Calculations on Sc6MgCdC2 (Fm-3m, #225) (+3% (001) biaxial strain, out-of-plane dimension fixed) with r²SCAN yield a calculated band-gap energy of 0.00 eV.

With LDA, we obtain for HfVSi2 (Pmn2_1, #31) a calculated band-gap energy of 0.00 eV.